formula  case  theory  remark  quadrupole coupling C_Q of ¹¹⁵In [MHz]
InGaZnO$_{4}$ (amorphous, quench rate = 270 K/ps)  In atom (bonded to 5 O; to 6 O without the defect; 3.32 Å from the defect) at interstitial H (charge -1; as H on metal; nearest metals Zn at 1.6 Å, In at 1.8 Å, Zn at 3.0 Å, Ga at 3.2 Å and In at 3.3 Å)  HSE06 on r²SCAN geometries  such values missed their lab check, which had only other elements; a learned potential made the glass; usually not the lowest form at this charge; includes a lasting rearrangement of the glass  275